DFT results

Crystal, Case, Method, Result
"the intermediate in the aqueous cleavage of the Si-Si bond of SiH2-Si on an edge of a ten-atom cage cut from silicon and capped with H, as on a (100) face (a cluster model of silicon) by water (helped by NH3)", "3 further explicit waters, etchant at 1 mol/L, direct path with no adduct; at this point: with the bond broken and a new group on the center", B3LYP-D4/C-PCM, Si-Si distance (bond to the leaving group) 4.196 Å; Si-O distance (new bond) 1.672 Å; angle between the new bond and the bond to the leaving group 44 degrees
transition state in the aqueous cleavage of the Si-Si bond of SiH2(SiH3)-SiH3 (a cluster model of silicon) by HF, "4 further explicit waters, etchant at 1 mol/L, direct path with no adduct; at this point: Si-F forms, Si-Si breaks and 3 H transfers", B3LYP-D4/C-PCM, Si-Si distance (bond to the leaving group) 3.276 Å; magnitude of the imaginary frequency 590 cm-1; Si-F distance (forming bond) 1.660 Å; angle between the forming bond and the bond to the leaving group 165 degrees
first transition state in the aqueous cleavage of the Si-Si bond of SiH(OH)-SiH2 in the ring SiH(OH)(SiH2)5 (a cluster model of amorphous silicon) by HF2⁻, "3 further explicit waters, etchant at 1 mol/L, associative path; at this point: Si-F forms and 2 H transfers", B3LYP-D4/C-PCM, Si-Si distance (bond to the leaving group) 2.351 Å; magnitude of the imaginary frequency 201 cm-1; Si-F distance (forming bond) 2.496 Å; angle between the forming bond and the bond to the leaving group 80 degrees
the first intermediate in the aqueous cleavage of the Si-Si bond of Si(SiH3)3-SiH3 (a cluster model of silicon) by NH2O⁻, "3 further explicit waters, etchant at 1 mol/L, associative path; at this point: adduct", B3LYP-D4/C-PCM, Si-Si distance (bond to the leaving group) 2.346 Å; Si-O distance (new bond) 1.934 Å; angle between the new bond and the bond to the leaving group 95 degrees
Int2 of Si-Si bond breaking in Si(SiH3)F2-SiH3 by F⁻ in aqueous solution (cluster model of silicon), "1 further explicit water, etchant at 1 mol/L, associative path; at this point: with the bond broken and a new group on the center", B3LYP-D4/C-PCM, Si-Si distance (bond to the leaving group) 3.875 Å
"first intermediate in the aqueous cleavage of the Si-Si bond of Si(OH)-Si at a corner of a ten-atom cage cut from silicon and capped with H, as on a (111) face (a cluster model of silicon) by F⁻ with NH4⁺", "3 further explicit waters, etchant at 1 mol/L, its parts already together, associative path; at this point: adduct", B3LYP-D4/C-PCM, Si-Si distance (bond to the leaving group) 2.503 Å; Si-F distance (new bond) 1.832 Å; angle between the new bond and the bond to the leaving group 175 degrees
"oxidative addition of Si2H6 to Ir(hfac)(CO) in the gas phase, giving Ir(SiH3)2(hfac)(CO)", hfac: hexafluoroacetylacetonate, ωB97X-D3(BJ), "Si-Si distance (broken bond, in the product) 2.86 Å; Si-Si Mayer bond order (broken bond, in the product) 0.22; Ir-Si distance (new bond in the product) 2.33 Å; Hirshfeld charge on the Ir in the product 0.11 e"